{"compound": "MgSc2HfO6", "space_group": "R3", "method": "MACE-MPA-0 (machine-learned potential)", "B_0 [GPa]": 153}